| compound | case | method | remark | quadrupole coupling C_Q of ¹⁷O [MHz] |
|---|---|---|---|---|
| low-density amorphous structure of InGaZnO4 at 5.24 grams per cubic centimetre | O atom (bonded to 2 In, 1 Ga and 1 Zn; 2.87 Å from the defect) at interstitial H (charge -1; as H on metal; nearest metals Zn at 1.8 Å, In at 1.9 Å, Zn at 2.7 Å, Ga at 2.7 Å and In at 2.8 Å) | LAK on r2SCAN geometries | such values missed their lab check; a learned potential made the glass; usually not the lowest form at this charge; includes a lasting rearrangement of the glass | 2.39 |